Simulation summary

Formula & Case & Functional & Remark & Standard Gibbs energy change at 25 °C [kJ/mol] \\
\hline
aqueous conversion of [Te(C2HO4)(OH)3] (seesaw, singlet, ligand bound by 1 carboxyl O, protonated at carboxyl O) to [Te(C2O4)(OH)2] (seesaw, singlet, ligand bound by 2 carboxyl O) & balanced by liquid water; ligand, in any protonation state: oxalate & r2SCAN-D4/SMD//B3LYP-D4 with no outer waters & not checked against measurements & 4.2 \\
the aqueous conversion of [Au(C2HO4)(H2O)3]²⁺ (square planar, singlet, ligand bound by 1 carboxyl O, protonated at carboxyl O) to [Au(C2H2O4)(OH)(H2O)2]²⁺ (square planar, singlet, ligand bound by 1 carboxyl O, protonated at carboxyl O ×2) & balanced by liquid water; ligand, in any protonation state: oxalate & PBE0-D3(BJ)/SMD//B3LYP-D4 with no outer waters & not checked against measurements & 6.7 \\
aqueous conversion of [Hg(C3H2O4)(OH)(H2O)]⁻ (T-shaped, singlet, ligand bound by 1 carboxyl O) to [Hg(C3H3O4)(OH)2]⁻ (T-shaped, singlet, ligand bound by 1 carboxyl O, protonated at carboxyl O) & balanced by liquid water; ligand, in any protonation state: malonate & LC-ωPBE-D3(BJ)/SMD//B3LYP-D4 with no outer waters & not checked against measurements & 8.0 \\
aqueous conversion of [Fe(C6H12NO4)(H2O)2]²⁺ (distorted octahedral, sextet, ligand bound by 2 alcohol OH, 1 amine N and 1 carboxyl O, protonated at coordinated alcohol O ×2) to [Fe(C6H13NO4)(OH)(H2O)3]²⁺ (octahedral, sextet, ligand bound by 1 alcohol OH and 1 carboxyl O, protonated at alcohol O, amine N and coordinated alcohol O) & balanced by liquid water; ligand, in any protonation state: bicinate & r2SCAN-D4/SMD//B3LYP-D4 with no outer waters & not checked against measurements & 9.7 \\
aqueous conversion of [Mg(C3H2O4)(OH)(H2O)3]⁻ (octahedral, singlet, ligand bound by 2 carboxyl O) to [Mg(C3H2O4)(OH)(H2O)4]⁻ (octahedral, singlet, ligand bound by 1 carboxyl O) & balanced by liquid water; ligand, in any protonation state: malonate & ωB97M-V/SMD//B3LYP-D4 with 12 explicit outer waters and a learned potential's vibrations & not checked against measurements; unsure by about 10 kJ/mol & 4.0 \\
aqueous conversion of [Bi(C6H5O2)(H2O)7]²⁺ (dodecahedral, singlet, ligand bound by 1 phenolic O, protonated at phenolic O) to [Bi(C6H5O2)(H2O)6]²⁺ (pentagonal bipyramidal, singlet, ligand bound by 1 phenolic O, protonated at phenolic O) & balanced by liquid water; ligand, in any protonation state: catecholate & ωB97M-V/SMD//B3LYP-D4 with 12 explicit outer waters and a learned potential's vibrations & not checked against measurements; unsure by about 10 kJ/mol & 29.0 \\
aqueous conversion of [Ga(CH2N5)(CH3N5)(OH)2(H2O)] (trigonal bipyramidal, singlet, ligand bound by 2 ring N, protonated at ring N) to [Ga(CH2N5)(CH3N5)(OH)2] (tetrahedral, singlet, ligand bound by 2 ring N, protonated at ring N) & balanced by liquid water; ligand, in any protonation state: 5-aminotetrazolate & ωB97M-V/SMD//B3LYP-D4 with no outer waters & not checked against measurements & -7.1 \\
aqueous conversion of [Co(C7H5O2)(H2O)5]⁺ (octahedral, quartet, ligand bound by 1 carboxyl O) to [Co(C7H5O2)(H2O)4]⁺ (octahedral, quartet, ligand bound by 2 carboxyl O) & balanced by liquid water; ligand, in any protonation state: benzoate & LC-ωPBE-D3(BJ)/SMD//B3LYP-D4 with no outer waters & not checked against measurements & -6.6 \\
aqueous conversion of [Fe(C2H3O2)(OH)(H2O)4] (octahedral, quintet, ligand bound by 1 carboxyl O) to [Fe(C2H3O2)(OH)(H2O)2] (trigonal bipyramidal, quintet, ligand bound by 2 carboxyl O) & balanced by liquid water; ligand, in any protonation state: acetate & PBE0-D3(BJ)/SMD//B3LYP-D4 with no outer waters & not checked against measurements & -10.2 \\
the aqueous conversion of [Ta(C2O4)2(OH)2(H2O)]⁻ (capped octahedral, singlet, ligand bound by 4 carboxyl O) to [Ta(C2O4)2(OH)2]⁻ (octahedral, singlet, ligand bound by 4 carboxyl O) & balanced by liquid water; ligand, in any protonation state: oxalate & ωB97M-V/SMD//B3LYP-D4 with 12 explicit outer waters and a learned potential's vibrations & not checked against measurements; unsure by about 10 kJ/mol & 14.0 \\
aqueous conversion of [As(C3H2O4)(OH)2]⁻ (seesaw, singlet, ligand bound by 2 carboxyl O) to [AsO(C3H2O4)]⁻ (trigonal pyramidal, singlet, ligand bound by 2 carboxyl O) & balanced by liquid water; ligand, in any protonation state: malonate & ωB97M-V/SMD//B3LYP-D4 with no outer waters & not checked against measurements & 12.7 \\
aqueous conversion of [Cr(C2H4NO2)(OH)(H2O)3]⁺ (octahedral, quartet, ligand bound by 1 amine N and 1 carboxyl O) to [Cr(C2H5NO2)(OH)2(H2O)3]⁺ (octahedral, quartet, ligand bound by 1 carboxyl O, protonated at amine N) & balanced by liquid water; ligand, in any protonation state: glycinate & LC-ωPBE-D3(BJ)/SMD//B3LYP-D4 with no outer waters & not checked against measurements & 36.3 \\